First-principles data

We ran DFT (PBEsol) on CsTlI2 [P-3m1] and found that its theoretical band-gap energy is 2.74 eV.
We ran DFT (PBE) on a film with its surfaces parallel to the (110) planes of SrAg2 (~8 Å thick, outermost Ag replaced by Al) and found that its theoretical band-gap energy is 0.00 eV.